Q: What does r2SCAN-L give for Nb2Zr2Ge3 (space group C2/m, No. 12)?
A: The electronic density of states near the Fermi level (within about 0.2 eV) is 0.429 states/eV per atom.

Q: What does rigid-ion Morse (force field) give for Zn3Mg4O7 (space group R3m, No. 160)?
A: The compression modulus is 177 GPa.